Simulation summary

1. a-In-Zn-O (cation ratio In:Zn = 1:2), O atom (bonded to 4 Zn; 3.13 Å from the defect) at an O vacancy (charge 0; the missing O was bonded to 1 In and 3 Zn; nearest metals Zn at 1.6 Å, In at 1.6 Å, Zn at 2.2 Å, Zn at 2.8 Å and In at 3.3 Å): HSE06 on r2SCAN geometries (remark: such values missed their lab check; a learned potential made the glass; it may ionize in a larger cell) ¹⁷O quadrupole coupling constant (C_Q) -2.51 MHz
2. Si3N4 on the polar faces of GaN, N atom (bonded to 3 Si at 1.72 to 1.79 Å; 4.8 Å from the defect's centre; 5.3 Å into the amorphous Si3N4 from the interface at the N face (000-1) of GaN) at an N vacancy (charge +1; 5.1 Å into the amorphous Si3N4 from the interface at the Ga face (0001) of GaN) in a stack: PBEsol ΔSCF on HSE06 geometries (remark: atoms' shifts narrowly missed their lab check; one small model of the interface; includes a wider rearrangement of the stack; atoms move off their sites; a lower structure may be missing) XPS binding-energy shift of N 1s from the same atom's defect-free value 0.10 eV, initial-state N 1s binding energy shift relative to the same atom in the defect-free structure 0.13 eV, N 1s chemical shift due to final-state effects, relative to the same atom in the defect-free system -0.03 eV